crystal; space group; theory; result
Al3 Ge2 Mg3 Pd1; P-62m; PBEsol; "elastic constant C33 127.8 GPa; elastic constant C44 42.21 GPa; Poisson's ratio (Hill) 0.277; longitudinal sound velocity vl (polycrystalline) 5.682 km s⁻¹; polycrystalline transverse sound velocity 3.157 km s⁻¹; ΘD (elastic) 403.4 K"
Ti4ZnGe7; I-4m2; PBEsol; "elastic constant C33 197.3 GPa; elastic constant C44 86.81 GPa; Poisson's ratio (Hill) 0.213"